## CrRh2Se4 in C2/m, #12, ↑↑↓
DFT-PBEsol results
remark: doubtful
total energy with respect to the solution started from parallel spins: -48.95 meV per Cr atom

## K2NiF4-type Sr2CrO4, ↑↑↓
r2SCAN-L results
remark: doubtful: it includes the strain energy of another functional's geometry
total energy with respect to the solution started from parallel spins: 62.76 meV per Cr atom

## RuCrSb2 in Pmc21, #26, AFM ↑↑↓↓
DFT-PBEsol results
remark: doubtful
total energy with respect to the solution started from parallel spins: 75.61 meV per Cr atom

## CrTi2Te4 in C2/m, spins up-up-down
hybrid DFT (HSE06) results
remark: doubtful
total energy with respect to the solution started from parallel spins: 5.749 meV per Cr atom

## CrPdP in P-62m, #189, 120° spin structure
hybrid DFT (HSE06) results
remark: doubtful
total energy with respect to the solution started from parallel spins: 338.5 meV per Cr atom

## TlCrIO6 in C2, #5, spin spiral, turn angle 120°
hybrid DFT (HSE06) results
remark: doubtful: the k-mesh, or the interpolation on it, may be too coarse
total energy with respect to the solution started from parallel spins: -15.59 meV per Cr atom

## RbCrSe2 in R-3m, spins up-down-up-down
hybrid DFT (HSE06) results
remark: doubtful: the k-mesh, or the interpolation on it, may be too coarse
total energy with respect to the solution started from parallel spins: 64.10 meV per Cr atom

## LaCrC2 in Amm2, #38, spin spiral, turn angle 120°
AM05 results
remark: doubtful: it includes the strain energy of another functional's geometry
total energy with respect to the solution started from parallel spins: 68.54 meV per Cr atom